First-principles data

Task: estimate the r2SCAN+rVV10 result for Tl₉InTe₆ (No. 87).
Answer: net magnetic moment 0.00 μB/atom

Task: estimate the r2SCAN+rVV10 result for AuZn₂Bi (No. 129).
Answer: volume 20.8 Å³/atom

Q: What does r2SCAN+rVV10 give for FeRuP₃ (No. 31)?
A: The largest atomic moment is 1.13 μB, the magnetisation is 0.00 T, the size of the spin polarisation at Fermi level is 22 % and the lead of parallel spins over the best other order is -66 meV per magnetic atom.

Q: What does r2SCAN+rVV10 give for NdAlBi₂ (No. 2)?
A: The formation energy is -0.55 eV/atom.

Task: estimate the DFT (r2SCAN) result for YRhZnSi (No. 62).
Answer: net magnetic moment 0.00 μB/atom

Q: What does r2SCAN+rVV10 give for Hf₂MoO₇ (No. 2)?
A: The volume is 12.2 Å³/atom.

Q: What does hybrid DFT (HSE06) give for BaSrMgWO₆ (No. 216)?
A: The theoretical band gap is 4.33 eV.

Q: What does r2SCAN+U give for the (110) CsFeO₂ surface (No. 46) (remark: may be polar)?
A: The surface energy is 0.81 J/m2.